rev-vdW-DF2 run on the reaction CH3C(CH2)NCCHN* → CH3C(CH)NCCHN* + H* on Al/Co-terminated CoAl(110) finished: carbon-hydrogen distance in the activated complex (bond being broken) = 1.67 Å, TS imaginary mode frequency with a frozen slab (absolute value) = 698 1/cm, transition-state net Bader charge of the adsorbate = -2.81 e, change in forward activation energy on including zero-point energy = -0.12 eV
r²SCAN+rVV10 run on CoCp2 adsorbed on Si(100)-(2×1), with one OH and one H on each dimer, and every OH on the same side of the row, molecular adsorption, coverage 0.85 nm⁻² (remark: the gap nearly closes, so it's sensitive to the cell and method) finished: adsorption-induced deformation energy of the surface = 0.05 eV, adsorbate contribution to the deformation energy = 0.01 eV, adsorbate-slab interaction energy, excluding deformation energies = -0.69 eV, nonlocal dispersion component of E_ads = -0.41 eV
transition-state theory on optB88-vdW//r²SCAN+rVV10 run on Cu(111) (clean surface), reaction RuO4 → RuO3* + O* at a full inhibitor layer of 2,2,6,6-tetramethyl-3,5-heptanedione (enol) (bound by Hthd → C11H19O2* + ½ H2; 1.3 per nm²), 1.48 nm² slab cell, gas phase at 10 Pa (remark: not checked against measurements; from a constrained structure, not a true saddle; the inhibitors move aside, over an unknown barrier; with estimated vibrations) finished: activation energy for reaction out of the adsorbed state from the Arrhenius equation at 250 °C = 0.60 eV, log10 of the first-order rate constant for reaction of the adsorbed species, in s⁻¹, at 250 °C = 7.4, common logarithm of the rate coefficient for the reverse process (per second) at 250 °C = 12.9, log10 of the forward turnover frequency in s⁻¹ at 250 °C, neglecting the reverse reaction = 4.3
r²SCAN + a Boltzmann size-effect model run on orthorhombic Ni₅Ga₃ intermetallic (#65), (011) top surface, current along [100], single crystal, fully diffuse surfaces, setting with a < b (remark: not checked against measurements; its bulk resistivity comes from a calculation that missed its lab check) finished: electrical resistivity as a 5 nm thin film at 295 K = 23.4 uOhm cm, electrical resistivity as a 10 nm thin film at 295 K = 17.5 uOhm cm, electrical resistivity as a 20 nm thin film at 295 K = 14.3 uOhm cm
transition-state theory on rev-vdW-DF2//r²SCAN+rVV10 run on amorphous Si3N4 with 4.3 NH2 and 4.3 NH per nm², MoCl5 adsorbed on a full inhibitor layer of acetylacetone (enol) (bound by Hacac + NH2* → C5H7O2* + NH3; 3.4 per nm²), less one molecule per cell,, 1.16 nm² cell, gas at 10 Pa (remark: not checked against measurements; one patch of a glass that a learned potential made; the slab has a lower form; with estimated vibrations) finished: base-10 logarithm of the equilibrium fractional coverage of the intact adsorbate at 400 °C, without reactions = -5.1
r²SCAN on r²SCAN+rVV10 geometries run on non-crystalline TiO₂, one Ne atom, bottleneck geometry for a single cell: centre to nearest atom of the empty glass 1.64 Å, ring composition 5 Ti and 5 O, shortest guest–glass separation Ne···O 2.23 Å (remark: not checked against measurements; a learned potential made the glass) finished: ETS − E_gas for permeation (TS: highest point of the easiest path through the glass, gas: free-gas reference state) = 1.70 eV, migration barrier from the lowest-energy site to the highest saddle point on the most favorable path through the glass = 1.61 eV
rev-vdW-DF2 run on dissociation of adsorbed HF into adsorbed F and H on Si-terminated Mo₅Si₃(110) finished: fluorine-hydrogen distance in the activated complex (bond being broken) = 1.25 Å, TS imaginary mode frequency with a frozen slab (absolute value) = 910 1/cm, transition-state net Bader charge of the adsorbate = -0.50 e, change in forward activation energy on including zero-point energy = -0.14 eV
TASK run on O vacancy next to 2 substitutional N on 2 neighboring O sites, near the interface of amorphous Al₂O₃ on amorphous InGaZnO₄, in the amorphous Al₂O₃, 0.6 Å away from interface 1 (remark: one site in one model; one charge is only metastable; includes a wider rearrangement of the stack; the same calculation in HSE06 missed its lab check) finished: ε(+3/+2) − E_VBM, a-InGaZnO₄ = 0.19 eV